First-principles data

harmonic transition-state theory on r2SCAN+rVV10//rev-vdW-DF2 run on the reaction chd* → cyclo[CH2CHCHCHCHCH]* + H* on Ru(0001) precovered with 1.9 (MeCp) per nm², 1.59 nm² cell, chd: 1,3-cyclohexadiene (remark: the same calculation in rev-vdW-DF2 missed its lab check on clean surfaces' barriers; may be too fast, as any rise to the separated fragments isn't counted) finished: lg(k_fwd/s⁻¹) at 200 °C = 11.8, lg(k_fwd/s⁻¹) at 300 °C = 12.0, lg(k_fwd/s⁻¹) at 400 °C = 12.1